DFT results

Formula & Symmetry & System & Functional & Electronic density of states near the Fermi level (within about 0.4 eV) [states/eV per atom] \\
\hline
Rh2CoAl4 & P4/mmm & Ir substituting for Rh (site 1 of 2), 1 in 8 & DFT (PBEsol) & 0.455 \\
CaAuAl$_{2}$ & #63 & substitutional Pb impurity at the Al site, 1-in-16 replacement & DFT (PBEsol) & 0.303 \\